{"formula": "a-InGaZnO4 (low density, 5.53 g/cc)", "case": "In atom (bonded to 6 O at 2.08 to 2.56 Å), sample 5, generated by quenching, no defect introduced", "xc": "LAK on r2SCAN geometries", "remark": "such values missed their lab check, which had only other elements; a learned potential made the glass", "¹¹⁵In quadrupolar coupling constant C_Q [MHz]": -287}